First-principles data

LuCuGe [P63mc] / r²SCAN / density: 9.76 g/cm3 / E<sub>hull</sub> (compound itself excluded from the hull): -59 meV atom⁻¹ / atomization energy per atom: 4.74 eV/atom / N(E<sub>F</sub>): 0.12 per eV per atom
As<sub>2</sub>Cu<sub>4</sub>Na [#166] / r²SCAN / density: 6.26 g/cm3 / E<sub>hull</sub> (compound itself excluded from the hull): 2 meV atom⁻¹ / atomization energy per atom: 3.39 eV/atom / N(E<sub>F</sub>): 0.28 per eV per atom
VTcO6 [P1] / r²SCAN / density: 4.09 g/cm3 / E<sub>hull</sub> (compound itself excluded from the hull): 71 meV atom⁻¹ / atomization energy per atom: 5.29 eV/atom
MoO<sub>7</sub>Se<sub>2</sub> [#1] / r²SCAN+rVV10 / density: 4.31 g/cm3 / atomization energy per atom: 4.36 eV/atom
O<sub>6</sub>P<sub>2</sub>Sr<sub>3</sub>Ti<sub>4</sub> [#127] / r²SCAN / density: 4.76 g/cm3 / atomization energy per atom: 5.90 eV/atom / N(E<sub>F</sub>): 0.299 per eV per atom
GaGeNa [#129] / r²SCAN / density: 4.27 g/cm3 / E<sub>hull</sub> (compound itself excluded from the hull): 35 meV atom⁻¹ / atomization energy per atom: 2.79 eV/atom / N(E<sub>F</sub>): 0.17 per eV per atom
AgGa3As2Se2 [P-4m2] / r²SCAN+rVV10 / density: 5.51 g/cm3 / E<sub>hull</sub> (compound itself excluded from the hull): 18 meV atom⁻¹ / atomization energy per atom: 3.43 eV/atom
OsSSn [#31] / r²SCAN / density: 10.34 g/cm3 / E<sub>hull</sub> (compound itself excluded from the hull): 110 meV atom⁻¹ / atomization energy per atom: 4.99 eV/atom
Hf2TcCuSb2 [P-4m2] / PBE / density: 10.08 g/cm3 / E<sub>hull</sub> (compound itself excluded from the hull): 88 meV atom⁻¹ / atomization energy per atom: 5.06 eV/atom / N(E<sub>F</sub>): 0.17 per eV per atom
GeMg<sub>4</sub>Te<sub>5</sub> [#82] / r²SCAN+rVV10 / density: 3.92 g/cm3 / atomization energy per atom: 3.13 eV/atom
KCdTl [Imma] / r²SCAN / density: 6.29 g/cm3 / E<sub>hull</sub> (compound itself excluded from the hull): 58 meV atom⁻¹ / atomization energy per atom: 1.44 eV/atom / N(E<sub>F</sub>): 0.48 per eV per atom
BiPbPt<sub>2</sub> [#187] / r²SCAN / density: 14.74 g/cm3 / E<sub>hull</sub> (compound itself excluded from the hull): 1 meV atom⁻¹ / atomization energy per atom: 4.41 eV/atom / N(E<sub>F</sub>): 0.42 per eV per atom